First-principles data

rev-vdW-DF2 run on CH3CH(CH3)NCCHNC(C)CH3 adsorbed on the Al/Co termination of CoAl(110) finished: minimum bond length from adsorbed-species carbon to surface cobalt = 1.79 angstrom, minimum bond length from adsorbed-species carbon to surface aluminum = 2.20 angstrom, minimum bond length from adsorbed-species nitrogen to surface aluminum = 2.00 angstrom, minimum bond length from adsorbed-species nitrogen to surface cobalt = 2.06 angstrom, longest C-C bond length in the adsorbate = 1.53 angstrom, longest carbon-nitrogen bond length in the adsorbate = 1.49 angstrom
scalar-relativistic r2SCAN run on B–Kr pair (neutral atoms, isolated), most stable electronic state found finished: E(HOMO) at a distance of 1.5 Å = -3.49 eV, E(HOMO) at a distance of 1.6 Å = -3.51 eV, E(HOMO) at a distance of 1.8 Å = -3.59 eV, E(HOMO) at a distance of 2 Å = -3.71 eV, E(HOMO) at a distance of 2.2 Å = -3.88 eV, E(HOMO) at a distance of 2.4 Å = -4.04 eV
DFT-PBEsol run on perovskite SrTiO3, (110) film at +1% biaxial strain, space group Cc, pseudocubic axes a ≤ b (remark: the same calculation in PBEsol on the r2SCAN+rVV10 structure missed its lab check) finished: high-frequency dielectric constant along a = 6.11, high-frequency relative permittivity ε∞ in the b direction = 6.11, electronic (ion-clamped) permittivity along c = 5.85
r2SCAN+rVV10 run on a free-standing (110) film of 5 cation layers cut from tetragonal (P42/nmc) HfO2, indexed on a 3.6 × 3.6 × 5.2 Å cell, bare, held to its symmetry (remark: not checked against measurements; keeps its phase only while its symmetry is held) finished: mean bond length in cation plane 1 from each surface, averaged over both sides = 2.073 angstrom, mean bond length in cation plane 2 from each surface, averaged over both sides = 2.141 angstrom, mean bond length in cation plane 3 from each surface, averaged over both sides = 2.127 angstrom
harmonic transition-state theory on r2SCAN+rVV10//rev-vdW-DF2 run on reaction SiH2I2* → SiH2I* + I* on Si-terminated PtSi(011) (axes b < a < c) precovered with 6.3 Cl per nm², in-plane cell area 1.58 nm² (remark: the same calculation in rev-vdW-DF2 missed its lab check on clean surfaces' barriers; the barrier may be too high, as the path starts above the reactants' lowest state; the layer rearranges into a higher form than its reference, and a lower one may exist) finished: log10 of the unblocked reaction probability per gas-surface encounter at 300 °C (no blocking by the layer) = -15.4
DFT-r2SCAN run on monoclinic HfZrO4 (HZO) in #7, Rh substituting for Hf, -3 charge state, polar o-phase, Hf and Zr ordered on alternate (001) planes (remark: such values missed their lab check, which had only other elements) finished: initial-state Zr 3d core-level binding energy shift relative to the pristine crystal for an atom 4.4 Å from the defect center = -0.69 eV
LAK on r2SCAN geometries run on amorphous In2O3 (a-In2O3), In atom (bonded to 5 O; 3.94 Å from the defect) at an O vacancy holding one H (charge +1; as H on metal; the missing O was bonded to 3 In; nearest metals In at 1.6 Å, In at 2.2 Å, In at 2.4 Å, In at 3.1 Å and In at 3.8 Å) (remark: such values missed their lab check, which had only other elements; a learned potential made the glass; includes a lasting rearrangement of the glass) finished: C_Q (e²qQ/h) of ¹¹⁵In = 271 MHz
transition-state theory on rev-vdW-DF2//r2SCAN+rVV10 run on amorphous SiO2 with 4.1 OH per nm², dimethylbis(methylcyclopentadienyl)hafnium adsorbed on a full inhibitor layer of acetic acid (bound by AcOH + OH* → C2H3O2* + H2O; 3.4 per nm²), 1.45 nm² cell (remark: not checked against measurements; one patch of a glass that a learned potential made; the slab has a lower form; with estimated vibrations) finished: Ea(molecular desorption, 250 °C) in the Arrhenius rate law = 0.68 eV, log10 of the molecular desorption rate constant in s⁻¹ at 150 °C = 10.2, log10 of the molecular desorption rate constant in s⁻¹ at 250 °C = 11.8, log10 of the molecular desorption rate constant in s⁻¹ at 350 °C = 12.8
LAK ΔSCF on r2SCAN geometries run on amorphous InGaZnO4 (a-InGaZnO4), In atom (with a share of the trapped electrons; neighbours O at 2.13, 2.18, 2.22 and 2.23 Å; nearest metal Ga at 2.63 Å; 2.56 Å from the defect) at interstitial H (charge -1; as a hydroxyl; nearest metals Zn at 2.3 Å, Ga at 2.3 Å, In at 2.6 Å, Ga at 2.7 Å and Ga at 3.2 Å) (remark: not checked against measurements; a learned potential made the glass; it may ionize in a larger cell; metals trap two of the electrons, and in HSE06 such forms are almost never as stable as charge +1; includes a lasting rearrangement of the glass; without the cell's charged background, about 0.2 eV higher per unit of positive charge) finished: ΔEB(In 3d) with respect to the pristine-film In average = -0.50 eV
optB88-vdW//r2SCAN+rVV10 run on hydroxylated m-ZrO2(-111) with 4.5 bridging OH/nm², reaction [C2H3O2]* + Ru(tmm)(CO)3 → [C2H3O2]Ru(tmm)(CO)2* + CO (Ru(tmm)(CO)3 = tricarbonyl(trimethylenemethane)ruthenium) at a full inhibitor layer of acetic acid (bound by AcOH + OH* → C2H3O2* + H2O; 4.5 per nm²), less one molecule per cell,, A = 1.33 nm² per cell (remark: not checked against measurements) finished: ΔE, separated reactants → adsorbed products = 0.12 eV, energy of the separated products relative to the separated reactants = 0.77 eV
ωB97X-D3(BJ) run on the transition state of the gas-phase protolysis CoCp(CO)2 + HCl → CoCl(CO)2 + CpH, triplet path finished: magnitude of the imaginary vibrational frequency = 68 cm⁻¹, sum of Hirshfeld atomic charges Σq over the fragment from reactant 1 = -0.04 e, fragment spin population of reactant 1 = 1.97
binary-encounter-Bethe (BEB) theory on Hartree-Fock orbitals with an ωB97M-V threshold run on gaseous WO, name: tungsten monoxide (remark: not checked against measurements; Hartree-Fock's electronic state may differ from DFT's; a ground state's spin is unsure) finished: electron-impact total ionization cross section (TICS) at 70 eV = 6.37 Å², electron-impact total ionization cross section (TICS) at 100 eV = 6.15 Å², electron-impact total ionization cross section (TICS) at 200 eV = 4.92 Å², electron-impact total ionization cross section (TICS) at 500 eV = 2.95 Å², electron-impact total ionization cross section (TICS) at 1000 eV = 1.80 Å²
rev-vdW-DF2//r2SCAN+rVV10 run on Si(110) slab with one H adsorbed on each Si atom of the top layer, butanethiol adsorbed, A = 1.25 nm² per cell (remark: not checked against measurements) finished: molecular adsorption energy (negative if bound) = -0.39 eV
transition-state theory on optB88-vdW//r2SCAN+rVV10 run on clean W(110), reaction Hf(NO3)4 → HfN4O12* (with its ring open) at a full inhibitor layer of butanethiol (bound by BuSH → C4H9* + S* + ½ H2; 2.7 per nm²), lateral cell area 1.48 nm², under 10 Pa of gas (remark: not checked against measurements; an upper limit; with estimated vibrations) finished: log10 of the reactive sticking coefficient at 250 °C = 0.0
DFT-r2SCAN run on Si2ON2 in Cmc21, interstitial Cl (remark: the spin is unsure; a lower state may be missing) finished: unpaired electron count at charge +1 = 0.0, unpaired electron count at charge 0 = 1, unpaired electron count at charge -1 = 0.0, local magnetic moment on the Cl atom in charge state 0, within its PAW sphere = 0.52 μB
transition-state theory on r2SCAN+rVV10 run on clean Ru(0001), reaction HfCp(NMe2)3 → C11H22HfN3* + H* (by C-H scission; HfCp(NMe2)3 = (cyclopentadienyl)tris(dimethylamido)hafnium) at a full inhibitor layer of butylphosphonic acid (bound by BuPO3H2 → PC4H10O3* + ½ H2; 5.7 per nm²), less one molecule per cell,, lateral cell area 1.57 nm², under 10 Pa of gas (remark: not checked against measurements; from a constrained structure, not a true saddle; the final products' energy is unknown; the reference layer relaxed to a lower form; with estimated vibrations) finished: lg(r_net / s⁻¹) per site, competing pathways excluded, T = 150 °C = -55.1, lg(r_net / s⁻¹) per site, competing pathways excluded, T = 250 °C = -45.9, lg(r_net / s⁻¹) per site, competing pathways excluded, T = 350 °C = -39.6